Calculations on HO–Si(O)–CH2–Si(O)(O)–NH2 dimers at +0.5% strain with VASP (PBE, half hole) yield an O 1s core-level shift of -0.35 eV and a Si 2p XPS shift of the right-hand atom of 2.79 eV.
Calculations on H2N–Si–S–Si(O)–OH dimers at −0.5% strain with r2SCAN ΔSCF with a full core hole yield an O 1s core-level shift of 0.39 eV, a left-atom Si 2p core level shift of 1.11 eV and a Si 2p XPS shift of the right-hand atom of 1.91 eV.
Calculations on the HO–Si(NH)(O)–CH2–Si–H dimer under +2% strain with r2SCAN ΔSCF with a full core hole yield an O 1s core-level shift of 0.54 eV and a left-atom Si 2p core level shift of 2.65 eV.
With VASP (PBE, half hole), we obtain for F–Si–NH–Si(O)–F dimers at −1% strain an O 1s core-level shift of -1.36 eV and a left-atom Si 2p core level shift of 1.70 eV.
With Quantum ESPRESSO (PBE, equivalent core), we obtain for a surface with HO–Si(NH)–O–Si–CH3 dimers under +1.5% strain an O 1s core-level shift of 0.43 eV and a Si 2p XPS shift of the right-hand atom of 1.26 eV.
With r2SCAN ΔSCF with a full core hole, we obtain for the F–Si(O)(O)–O–Si–CH3 dimer under −2% strain an O 1s core-level shift of -0.22 eV and a Si 2p XPS shift of the right-hand atom of 1.18 eV.
Calculations on the H2P–Si–O–Si(O)–OCH3 surface dimer under −0.5% strain with r2SCAN ΔSCF with a full core hole yield an O 1s core-level shift of 0.18 eV, a left-atom Si 2p core level shift of 1.22 eV and a Si 2p XPS shift of the right-hand atom of 2.01 eV.
Calculations on H–Si–CH2–Si(O)–CH3 dimers at +1% strain with r2SCAN ΔSCF with a full core hole yield an O 1s core-level shift of -1.11 eV, a left-atom Si 2p core level shift of 0.53 eV and a Si 2p XPS shift of the right-hand atom of 1.16 eV.
Calculations on the strained H3C-Si(O)-O-Si(O)(O)-NH2 dimer (ε = +0.5%) with VASP (PBE, initial state) yield an O 1s core-level shift of -0.23 eV and a Si 2p XPS shift of the right-hand atom of 1.46 eV.
With r2SCAN ΔSCF with a full core hole, we obtain for the F–Si(O)–O–Si–CH3 dimer under +0.5% strain an O 1s core-level shift of -0.53 eV and a Si 2p XPS shift of the right-hand atom of 1.09 eV.
Calculations on H3CO–Si(O)(O)–Si(O)(O)–PH2 dimers at +1.5% strain with VASP (PBE, half hole) yield an O 1s core-level shift of 0.79 eV and a left-atom Si 2p core level shift of 3.04 eV.
With r2SCAN ΔSCF with a full core hole, we obtain for the Si–O–Si dimer capped by HO– on the left and –OH on the right an O 1s core-level shift of 0.74 eV, a left-atom Si 2p core level shift of 1.76 eV and a Si 2p XPS shift of the right-hand atom of 1.47 eV.
Calculations on the H3CO–Si(O)(O)–CH2–Si–H dimer under +1.5% strain with VASP (PBE, half hole) yield an O 1s core-level shift of 0.80 eV and a left-atom Si 2p core level shift of 3.25 eV.
Calculations on the Cl–Si(O)–S–Si–OH dimer under +0.5% strain with VASP (PBE, half hole) yield an O 1s core-level shift of -1.01 eV and a Si 2p XPS shift of the right-hand atom of 1.09 eV.
Calculations on the dimer configuration F-Si(O)(O)-O-Si-Br strained by +1% with VASP (PBE, half hole) yield an O 1s core-level shift of -0.43 eV and a Si 2p XPS shift of the right-hand atom of 1.63 eV.
With VASP (PBE, initial state), we obtain for H2N–Si–CH2–Si–OH dimers at −1% strain an O 1s core-level shift of -0.90 eV and a left-atom Si 2p core level shift of 0.49 eV.
With VASP (PBE, initial state), we obtain for HO–Si–O–Si(O)(O)–OH dimers at +0.5% strain an O 1s core-level shift of -0.57 eV and a Si 2p XPS shift of the right-hand atom of 1.86 eV.
With VASP (PBE, initial state), we obtain for H3CO–Si(CH2)–O–Si(O)(O)–F dimers at +1% strain an O 1s core-level shift of -0.37 eV and a Si 2p XPS shift of the right-hand atom of 2.01 eV.
With Quantum ESPRESSO (PBE, equivalent core), we obtain for the oxygen-bridged dimer of Cl-terminated Si (left) and H-terminated Si(O) (right), subjected to −1.5% strain an O 1s core-level shift of -0.36 eV and a left-atom Si 2p core level shift of 1.81 eV.
Calculations on the dimer-reconstructed surface with H2N–Si–NH–Si(O)(O)–H units at an applied strain of −1% with Quantum ESPRESSO (PBE, equivalent core) yield an O 1s core-level shift of -0.23 eV and a Si 2p XPS shift of the right-hand atom of 3.39 eV.
Calculations on the Si–S–Si dimer capped by H3C– on the left and –OH on the right with VASP (PBE, initial state) yield an O 1s core-level shift of 0.04 eV and a left-atom Si 2p core level shift of 0.60 eV.
With Quantum ESPRESSO (PBE, equivalent core), we obtain for the H–Si–Si(CH2)(O)–OCH3 surface dimer under −0.5% strain an O 1s core-level shift of 0.61 eV and a left-atom Si 2p core level shift of 0.33 eV.
With VASP (PBE, half hole), we obtain for the +1.5%-strained surface with H3CO–Si(O)(O)–Si–NH2 dimers an O 1s core-level shift of 0.49 eV and a left-atom Si 2p core level shift of 2.62 eV.
With Quantum ESPRESSO (PBE, equivalent core), we obtain for H3CO–Si–O–Si(NH)–CN dimers at +1.5% strain an O 1s core-level shift of -0.12 eV, a left-atom Si 2p core level shift of 1.70 eV and a Si 2p XPS shift of the right-hand atom of 1.75 eV.